First-principles data

With r²SCAN, we obtain for intermetallic CoRu [Pmma, orthorhombic] a K$_0$ of 249 GPa. With r²SCAN, we obtain for Ca$_3$WO$_6$ (calcium tungsten oxide) [R$\bar{3}$, rhombohedral] a K$_0$ of 119 GPa. With r²SCAN, we obtain for LiSrSbS$_3$ [P2$_1$/c, monoclinic] a K$_0$ of 31 GPa. Calculations on intermetallic Co$_3$Zn$_5$ [Cmmm, orthorhombic] with r²SCAN yield a K$_0$ of 136 GPa.